Task: estimate the PBEsol result for Zr4GeC2As (P-6m2, no. 187) (remark: without LO-TO splitting).
Answer: highest zone-center phonon frequency 545 cm⁻¹

Task: estimate the PET-OMat-S (machine-learned potential) result for the Nb-Mo-Zn compound Nb2MoZn (P4/mmm, no. 123) (remark: without LO-TO splitting).
Answer: highest zone-center phonon frequency 239 cm⁻¹